First-principles data

Formula  Symmetry  Theory  Remark  Incompressibility [GPa]
GaAlAsSb  Pmc21, No. 26  DFT-PBEsol  -  61
Ti2Fe3Pt4  C2/m, No. 12  DFT-PBEsol  -  218
MgLaRhGe2  I-4m2, No. 119  PET-OMat-S (machine-learned potential)  -  90
TaMoFe4  P-3m1, No. 164  PET-OMat-S (machine-learned potential)  -  156
Ru2Co3Ni  P3m1, No. 156  DFT-PBEsol  -  257
Zr4CoNiPt2  Pm, No. 6  MACE-MPA-0 (machine-learned potential)  -  141
YRhZn4  F-43m  DFT-r2SCAN  -  117
TiV2  P63/mmc, No. 194  PET-OMAD-S (machine-learned potential)  -  144
Sc2AsSe  R-3m  MACE-MPA-0 (machine-learned potential)  -  72
Ga4Al2N3As3  R3, No. 146  SevenNet-l3i5 (machine-learned potential)  -  55
ordered Ti2In0.5Ga0.5  C2/m, No. 12  SevenNet-0 (machine-learned potential)  doubtful: it relaxed to a cell whose proportions differ from the given one's by over 8%  103
La6GaSn2  P-62m, No. 189  PET-OMAD-S (machine-learned potential)  -  48
AgZnCdGaTe4  Pm, No. 6  DFT-r2SCAN  -  43
PtCoNi2Ge4  Pm, No. 6  PET-OMat-S (machine-learned potential)  -  137
Sc3CoZn2  P4/mmm, No. 123  DFT-PBEsol  -  94
Ga4SnSb2S  Fmm2, No. 42  MACE-MPA-0+D3(BJ) (machine-learned potential)  -  50
V3Mn2Co  P4/mmm, No. 123  DFT-PBEsol  -  251
MgIn2SeSTe2  P1, No. 1  DFT-HSE06  -  27
CsRbTc2F12  R-3m, No. 166  PET-MAD-S 1.6 (machine-learned potential)  -  19
Hf5ZrZn2O2  Amm2, No. 38  MACE-MPA-0 (machine-learned potential)  -  163
Zr5Ga3  I4/mcm  PET-OMAD-S (machine-learned potential)  -  103
Mg4YPt2  P42/mnm  PET-OMAD-S (machine-learned potential)  -  69
La6RhCo2  P-31m, No. 162  PET-OMat-S (machine-learned potential)  -  22
CdHgZn8S2Te8  Cm, No. 8  Stillinger-Weber (force field)  -  60
CdSbO2Cl  P21/m, No. 11  DFT-PBEsol  -  56
Zn3CdSe8  R-3  DFT-PBEsol  -  66
Pd5Zn  C2/m, No. 12  MACE-MPA-0 (machine-learned potential)  -  148
Mg4ZrZn5  P4/mmm, No. 123  DFT-PBEsol  -  66
NaAg2InCl6  R3, No. 146  DFT-PBEsol  -  34
FePdNi4  C2/m  DFT-PBEsol  -  219
Ti2WP2  P4/mbm, No. 127  DFT-PBEsol  -  199
Co4PtNi  P6/mmm, No. 191  DFT-PBEsol  -  240